First-principles data

A Ga atom (neighbours O at 1.80, 1.81 and 1.90 Å; nearest metal Ga at 2.83 Å; 1.53 Å from the defect) with the most spin in its sphere at an O vacancy (charge +1; the missing O was bonded to 1 In and 2 Ga; nearest metals Ga at 1.5 Å, Ga at 1.7 Å, In at 2.4 Å, In at 3.4 Å and In at 3.7 Å) in amorphous InGaZnO4 generated with a cooling rate of 270 K/ps was studied in LAK on r2SCAN geometries (remark: a learned potential made the glass; this form is never the stable one in HSE06), where its s-channel spin population in the atom's projector augmented-wave sphere equals 0.066 electrons, its α minus β p-electron population in the atom's PAW sphere equals 0.086 electrons and its d-projected spin population within the atomic PAW sphere equals 0.007 electrons.